Calculated properties

Q: What does r2SCAN+rVV10 give for S/Ni(100) with 16.7 S atoms nm⁻² adsorbed on the originally clean surface (0.96 nm² cell) (remark: a rebuilt layer, which a real surface needn't reach; its electronic state is in doubt)?
A: The initial-state mean Bader charge of the surface nickel atoms that go on to bond 2 added S is 0.02 e, the mean net atomic charge (Bader) after modification, surface Ni with 2 added S neighbours is 0.17 e, the ⟨d(Ni–Ni)⟩ of the intact back bonds before modification for surface Ni bonded to 2 of the added S atoms is 2.454 Å and the mean d(Ni–Ni) of intact back bonds, post-modification, surface Ni with 2 added S is 2.482 Å.

Task: estimate the r2SCAN+rVV10 result for initially bare TiN(100), after adsorbing 2.8 O per nm² (0.71 nm² cell) (remark: a rebuilt layer, which a real surface needn't reach).
Answer: initial-state mean Bader charge of the surface titanium atoms that go on to bond 1 added O 1.84 e, mean net atomic charge (Bader) after modification, surface Ti with 1 added O neighbours 2.00 e, d_bb(Ti–N), mean over intact back bonds, before modification, surface Ti bonded to 1 added O 2.118 Å and mean d(Ti–N) of intact back bonds, post-modification, surface Ti with 1 added O 2.198 Å

Q: What does r2SCAN+rVV10 give for initially bare Ru(0001), after adsorbing 7.9 H per nm² (0.76 nm² cell)?
A: The initial-state mean Bader charge of the surface ruthenium atoms that go on to bond 1 added H is -0.06 e, the mean net atomic charge (Bader) after modification, surface Ru with 1 added H neighbours is 0.06 e, the ⟨d(Ru–Ru)⟩ of the intact back bonds before modification for surface Ru bonded to 1 of the added H atoms is 2.656 Å and the mean d(Ru–Ru) of intact back bonds, post-modification, surface Ru with 1 added H is 2.656 Å.

Task: estimate the r2SCAN+rVV10 result for HBr-treated amorphous InGaZnO4 (bare before treatment, 12.0 HBr/nm² adsorbed) (1.16 nm² cell) (remark: a rebuilt layer, which a real surface needn't reach; one patch of a glass that a learned potential made).
Answer: initial-state mean Bader charge of the surface indium atoms that go on to bond 1 added Br 1.92 e, mean net atomic charge (Bader) after modification, surface In with 1 added Br neighbours 1.80 e, d_bb(In–O), mean over intact back bonds, before modification, surface In bonded to 1 added Br 2.097 Å and mean d(In–O) of intact back bonds, post-modification, surface In with 1 added Br 2.083 Å